Computed values

Compound, Space group, Case, Functional, Remark, Result
cubic cadmium telluride, -, "(001) plane strained biaxially by +2.4%, remaining dimensions unchanged", PET-OMAD-S (machine-learned potential), -, "energy relative to the unstrained cell 10.16 meV/atom; mean in-plane stress, positive in tension 1.851 GPa"
palladium(II) oxide (PdO), "P63mc, no. 186", -, PBEsol, -, density of states within about 0.2 eV of the Fermi level 0.604 states/eV per atom; mean Fermi velocity 3.089 10⁵ m/s
YAg, Pm-3m, -, r²SCAN, without LO-TO splitting, highest zone-center phonon frequency 122 cm-1
ScIn2GaO6, "R3, no. 146", -, HSE06, -, calculated band gap 4.24 eV